Task: estimate the PBEsol result for a S dopant on a Br site (site 1 of 2) in triclinic Sc₄BBr₃Cl₂ (No. 2) (1 of 9 replaced).
Answer: DOS near E_F (about ±0.4 eV) 0.385 states/eV per atom

Task: estimate the HSE06 result for tetragonal ordered Hf₀.₅Zr₀.₅TaGe (No. 107).
Answer: DOS near E_F (about ±0.4 eV) 0.353 states/eV per atom